First-principles data

At the SOGGA level, Zr2ZnAl intermetallic (space group #123) shows a density of electronic states g(E) within roughly 0.2 eV on either side of the Fermi level of 0.811 states/eV per atom, a Fermi-surface average of vF of 3.386 10⁵ m/s, a polycrystalline shear modulus in the Voigt-Reuss-Hill approximation of 48.42 GPa, a VRH-averaged elastic modulus E of 127.1 GPa, an elastic constant C11 of 143.3 GPa and an elastic constant C12 of 99.70 GPa.

At the r²SCAN-L level, scandium aluminum oxide (Sc3AlO) (space group #221) (+3% biaxial strain in (111), no Poisson relaxation) shows a density of electronic states g(E) within roughly 0.2 eV on either side of the Fermi level of 0.768 states/eV per atom, a strain energy per atom of 21.19 meV/atom and an average in-plane normal stress (+ tensile, − compressive) of 6.905 GPa.

According to r2SCAN meta-GGA, barium palladium iridium silicide (BaPdIrSi2) (space group #119) has a density of electronic states g(E) within roughly 0.2 eV on either side of the Fermi level of 0.525 states/eV per atom.

According to DFT-LDA, ordered Ta0.2Nb0.8 (space group #12) has a density of electronic states g(E) within roughly 0.2 eV on either side of the Fermi level of 1.515 states/eV per atom.

According to r2SCAN meta-GGA, CeRu2Sb2 (space group I4/mmm) has a density of electronic states g(E) within roughly 0.2 eV on either side of the Fermi level of 1.274 states/eV per atom, a spin polarisation in the vicinity of the Fermi level of 66.25 % and a largest single-site spin moment (m_max) of 1.019 μB.

According to OFR2, ZrW2SeS5 (space group #8) has a density of electronic states g(E) within roughly 0.2 eV on either side of the Fermi level of 0.607 states/eV per atom.

According to DFT-LDA, TaSi3C4 (space group #38) (at 6 GPa) has a density of electronic states g(E) within roughly 0.2 eV on either side of the Fermi level of 0.257 states/eV per atom.

According to DFT (PBEsol), MgV4Co5 intermetallic (space group #123) has a density of electronic states g(E) within roughly 0.2 eV on either side of the Fermi level of 0.997 states/eV per atom, a spin polarisation in the vicinity of the Fermi level of 47.38 % and a largest single-site spin moment (m_max) of 1.221 μB.